Calculated properties

compound; space group; case; theory; result
tetragonal scandium cobalt antimonide ScCo₄Sb₂; P4₂/mnm, no. 136; (100) surface, 3.6 Å thick layer; BEEF-vdW; net magnetic moment μ 1.0 μ_B/atom
cubic Mn-Au-Ga compound MnAu₂Ga; Fm-3m, no. 225; (110) surface, 4.5 Å thick layer; optPBE-vdW; WF 4.8 eV
RaSrCdSb2; Cmc21; -; GGA-PBEsol; lowest ω_opt(Γ) (< 0 if imaginary) 42.38 1/cm
tetragonal Pd-Cu-Sn compound Pd₁₂CuSn₃; P4/mmm, no. 123; -; r2SCAN+SOC; DOS near EF (about ±0.4 eV) 0.649 states/eV per atom